First-principles data

At the DFT-PBEsol level, tetragonal CaLa4Ag5 (P4/mmm) shows a density of states within about 0.4 eV of the Fermi energy of 0.962 states/eV per atom. According to r2SCAN+SOC, Ag substituting for In in La2InBi5 (Cmmm) (1 in 4) has a density of states within about 0.4 eV of the Fermi energy of 0.599 states/eV per atom. According to r2SCAN+D3(BJ), monoclinic ZrSn2TeSSe4 (Cm) has a density of states within about 0.4 eV of the Fermi energy of 0.155 states/eV per atom and a mixing energy relative to ZrSn2S2Se4 and ZrSn2Te2Se4 in the Cm structure of 16.82 meV/atom. According to DFT (r2SCAN), substitutional Nb on the Ta site (Nb(Ta)) in tetragonal TaRuPd2 (P4/mmm) (1 in 8) has a density of states within about 0.4 eV of the Fermi energy of 0.635 states/eV per atom. At the r2SCAN+SOC level, substitutional Si on the Bi site (Si(Bi)) (next to 6 Cu) in trigonal AuCu5Sn4Bi2 (P3m1) (1 in 6) shows a density of states within about 0.4 eV of the Fermi energy of 0.377 states/eV per atom. According to DFT-PBEsol, a neutral vacant Sr site (Va(Sr)) in tetragonal SrZn2GeSi (I4mm) (25-atom cell) has a density of states within about 0.4 eV of the Fermi energy of 0.224 states/eV per atom. At the DFT-PBEsol level, substitutional P on the Te site (P(Te)) in monoclinic PtSeTe (P21/m) (12.5% P) shows a density of states within about 0.4 eV of the Fermi energy of 0.318 states/eV per atom. According to DFT-PBEsol, La2Ru5Si4 (Fmmm) has a density of states within about 0.4 eV of the Fermi energy of 0.385 states/eV per atom, a GH of 82.06 GPa, an E_VRH of 210.1 GPa and an isotropic Poisson ratio (VRH) of 0.280. At the optB88-vdW level, orthorhombic HfTiMoC2N (Imm2) shows a density of states within about 0.4 eV of the Fermi energy of 0.384 states/eV per atom. At the r2SCAN-L level, neutral antisite Au on the Sc sublattice (Au(Sc)) in tetragonal ScRhAu2 (P4/mmm) (32-atom cell) shows a density of states within about 0.4 eV of the Fermi energy of 0.283 states/eV per atom. According to HSEsol, substitutional Cd on the Pd site (Cd(Pd)) (next to 7 Ga, 1 Hf and 6 Pd) in trigonal HfPd3Ga2 (P-3m1) (1 in 18) has a density of states within about 0.4 eV of the Fermi energy of 0.358 states/eV per atom. According to r2SCAN+SOC, substitutional B on the N site (B(N)) (site 4 of 4) in tetragonal Ta3Nb4N7 (I4/mmm) (7.14% B) has a density of states within about 0.4 eV of the Fermi energy of 0.385 states/eV per atom.